DFT results

1. C (carbon) [Fd$\bar{3}$m, #227], In_C at the (111) intrinsic stacking fault, 0 charge state, its own carrier present, heavy-doping regime: PBEsol on r2SCAN geometries (remark: not checked against measurements) segregation energy at the site closest to the fault plane (negative = bound) -0.958 eV
2. substitutional Pd at the Ni site 1.4 Å below the Al-terminated NiAl(100) surface: BEEF-vdW on rescaled rev-vdW-DF2 geometries (remark: the same calculation in rev-vdW-DF2 missed its lab check on pure metals) impurity segregation energy, E(this site) − E(same site type 4.3 Å deep) -0.03 eV
3. substitutional Sc at a site 4.0 Å below the Rh(110) surface: BEEF-vdW on rescaled rev-vdW-DF2 geometries (remark: the same calculation in rev-vdW-DF2 missed its lab check on pure metals; reference state: run without spin, though it may be magnetic) impurity segregation energy, E(this site) − E(same site type 5.2 Å deep) -0.10 eV
4. TiN (titanium nitride) [Fm$\bar{3}$m, #225], substitutional Cr on the Ti site at the coherent (111) twin boundary with the mirror plane on the cation layer: RPBE on r2SCAN geometries (remark: not checked against measurements) segregation energy at the site closest to the fault plane (negative = bound) 0.383 eV
5. Os (osmium) [P6$_3$/mmc, #194], Ru substituting for Os at the I2 intrinsic stacking fault on (0001): r2SCAN meta-GGA (remark: not checked against measurements) segregation energy at the site closest to the fault plane (negative = bound) -0.040 eV
6. Cu [Fm-3m], Fe on Cu's site at the top of the slip by 1/2[1-10] on (110): PBEsol on r2SCAN geometries (remark: not checked against measurements) segregation energy at the site closest to the fault plane (negative = bound) 0.089 eV
7. AlP (aluminum phosphide) [F$\bar{4}$3m, #216], O_P at the (111) intrinsic stacking fault, charge state +1: r2SCAN (VASP) (remark: not checked against measurements; uncertain by about 0.005 eV from the potential step across the fault) dopant segregation energy at the site closest to the fault plane, taken from the side of the polar fault with the lower dopant energy, negative values meaning segregation is favored 0.008 eV, dopant segregation energy at the most favorable site near the fault, taken from the side of the polar fault with the lower dopant energy, negative values meaning segregation is favored -0.033 eV
8. CdSe (cadmium selenide) [P6$_3$mc, #186], Br substituting for Se at the I2 intrinsic stacking fault on (0001), charge state +1: PBEsol on rescaled r2SCAN geometries (VASP) (remark: not checked against measurements; uncertain by about 0.01 eV from the potential step across the fault) dopant segregation energy at the site closest to the fault plane, taken from the side of the polar fault with the lower dopant energy, negative values meaning segregation is favored 0.025 eV, dopant segregation energy at the most favorable site near the fault, taken from the side of the polar fault with the lower dopant energy, negative values meaning segregation is favored 0.003 eV